- TiTa2W3 (P2/m), -1.2% biaxial strain in the (100) plane: DFT (LDA) DOS within ~0.2 eV of EF 0.984 states/eV per atom
- monoclinic NaSrMnF6 (C2/c): PBE+U volume 15.6 Å³ per atom
- β-Si3N4 (P6_3/m), under biaxial strain of -2.25% in the (10-10) plane: WC CBM effective mass 0.66 m0 [expt.: Si3N4 (amorphous): electron mass 0.5 m_e (film, approximate value)]
- hexagonal Ta2NbV3N6 (P-6), under biaxial strain of +3% in the (0001) plane: DFT (PBEsol) volume 10.8 Å³ per atom